Simulation summary

Compound, Space group, Method, Result
La₂Os₂Zn, C2/c, r2SCAN meta-GGA, magnetic moment per atom 0.0 μ_B/atom
Ti₂TaB₆, P6/mmm, DFT (PBE), elastic shear modulus 242.9 GPa; Young's modulus (Y) 560 GPa
Pb₂MnNbO₆, Cm, r2SCAN+rVV10, magnetic moment per atom 0.0 μ_B/atom
Cs₃Fe₂Ti₂O₈, P-4, DFT (PBE), theoretical band gap E_g 0.0 eV